compound & space group & case & functional & remark & result \\
\hline
C$_{28}$H$_{22}$N$_{2}$O$_{18}$Sm$_{2}$ & #2 & missing hydrogen atom, chemical potentials from equilibrium with the compound's decomposition products, position 2i, (x, y, z) = (0.43, 0.39, 0.93) & r²SCAN+rVV10 with HSE06 band edges & - & formation energy at the VBM for charge state +1 2.45 eV; formation energy at the VBM for charge state 0 2.22 eV; formation energy at the VBM for charge state -1 5.21 eV \\
TiVO3 & R-3 & (0001) surface, ending in V over 3 O & r²SCAN+U & - & change in distance of the outermost V atoms from the slab midplane on relaxation -0.46 Å \\
CaIrIn$_{4}$(100) slab & #51 & In-terminated, with CaIrIn beneath & DFT-r2SCAN & - & WF 3.94 eV \\
Zn$_{2}$InF$_{8}$ & #2 & - & r²SCAN+rVV10 & - & enthalpy of formation -2.36 eV per atom \\
Zn2SnO4 & P4122 & interstitial O, in the growth that favours it most & r²SCAN with HSE06 band edges & further charges may be stable & defect formation energy E^f for a mid-gap Fermi level 3.22 eV \\
m-HfO$_{2}$ & - & aluminum replacing hafnium adjacent to strontium replacing hafnium & DFT-HSE06 & - & metastable E(-2/-3) - E$_{VBM}$ 1.97 eV; metastable E$_{CBM}$ - E(-2/-3) 3.72 eV \\
Ti$_{3}$N(11-21) slab & #182 & terminated by half a layer of N, with 2 Ti beneath & DFT-r2SCAN & - & WF 4.01 eV \\
Ba4In2Te2Se5 & P4/mbm & Sn on In's site & DFT-HSE06 & - & E(+1/0) - E$_{VBM}$ 1.54 eV; E$_{CBM}$ - E(+1/0) 1.13 eV; E(0/-1) - E$_{VBM}$ 1.69 eV; E$_{CBM}$ - E(0/-1) 0.98 eV \\
Ga1.25Sc0.75O3 & C2/m & random alloy & DFT-r2SCAN & - & ΔE$_{mix}$ 50.1 meV/atom; regular-solution interaction parameter 0.534 eV per shared site; theoretical density 5.07 g/cc; relative excess volume V^E/V$_{Vegard}$ -0.3 % \\
1:2 ordered perovskite Ba$_{3}$MgTa$_{2}$O$_{9}$ & - & missing magnesium atom, in the growth limit that most favours this defect & r²SCAN with HSE06 band edges & - & defect formation energy E^f for a mid-gap Fermi level 0.67 eV \\
MnNbVSe$_{4}$(20-1) slab & #8 & Se-terminated, with Se and Nb beneath & DFT-r2SCAN & - & WF 4.47 eV \\
YAg$_{2}$Si$_{2}$ & #139 & isolated Pd solute atom & DFT-r2SCAN & it replaces Ag & enthalpy of solution at saturation 0.14 eV; volume change -4.2 Å³ per solute atom \\
BiTiSbO6 & P-31c & (10-10) surface, ending in half a plane of Bi2O4 over TiSb & DFT-r2SCAN & - & change in distance of the outermost Bi atoms from the slab midplane on relaxation -0.14 Å \\
SrZn$_{2}$As$_{2}$ & #164 & strontium-on-zinc antisite, in the growth limit that most favours this defect & r²SCAN with HSE06 band edges & - & formation energy at the VBM for charge state 0 1.78 eV \\
Lu$_{x}$Y$_{1-x}$VO$_{3}$ (x = 0.125) & #62 & random-alloy phase & r²SCAN+U & - & enthalpy of formation -3.28 eV per atom \\
Cu$_{2}$Ga$_{2}$Se$_{3}$S & #5 & missing gallium atom, in the growth limit that most favours this defect & r²SCAN with HSE06 band edges & further charges may be stable & formation energy at the VBM for charge state -1 2.70 eV; formation energy at the VBM for charge state -2 3.09 eV; formation energy at the VBM for charge state -3 3.84 eV \\
4H-SiC & P63mc & interstitial C next to interstitial O & DFT-HSE06 & - & E(+2/+1) - E$_{VBM}$ 1.14 eV; E$_{CBM}$ - E(+2/+1) 2.00 eV; E(+1/0) - E$_{VBM}$ 1.99 eV; E$_{CBM}$ - E(+1/0) 1.15 eV; E(0/-1) - E$_{VBM}$ 2.75 eV; E$_{CBM}$ - E(0/-1) 0.39 eV \\
α-quartz SiO$_{2}$ & - & zirconium replacing silicon adjacent to an interstitial lithium atom & DFT-HSE06 & the host may rearrange around Zr_Si–Li_i(-1); the host may rearrange around Li_i(-1) & binding energy of the complex for Fermi energy at the conduction band edge (> 0 is attractive) 0.92 eV \\
BaGd2O4 & Fd-3m & (100) surface, ending in half a plane of Ba over 2 O, from the bulk band edges & DFT-r2SCAN & - & valence band maximum below the vacuum level 4.10 eV \\
YRhIr(101) slab & #74 & terminated by half a layer of Y, with Ir beneath and, on the other side, terminated by half a layer of Y, with Rh$_{2}$Ir beneath & DFT-r2SCAN & - & average surface energy 2.09 J/m2; average isotropic surface stress (positive = tensile) 2.1 N/m \\
Cu$_{3}$N(100) slab & #221 & terminated by half a layer of Cu, with Cu$_{2}$N beneath, from the bulk band edges & DFT-r2SCAN & - & valence band maximum below the vacuum level 3.55 eV \\
CdCN$_{2}$ & #166 & interstitial hydrogen atom, in the growth limit that most favours this defect & r²SCAN with HSE06 band edges & - & formation energy at the VBM for charge state +1 -0.02 eV; formation energy at the VBM for charge state 0 3.00 eV; formation energy at the VBM for charge state -1 4.03 eV \\
Ho$_{3}$Pt$_{2}$Ga$_{9}$ & #71 & neutral missing gallium atom, Wyckoff 2d, x = 0.5, y = 0, z = 0.5, gallium-rich growth conditions & DFT-r2SCAN & - & formation energy before relaxation 0.97 eV; change in total magnetization ΔM (4f moments not counted) 0.0 Bohr magnetons \\
triclinic RbNbO$_{3}$(001) slab & - & terminated by half a layer of Rb, with Rb and O beneath & DFT-r2SCAN & - & change in distance of the outermost Rb atoms from the slab midplane on relaxation 0.00 Å \\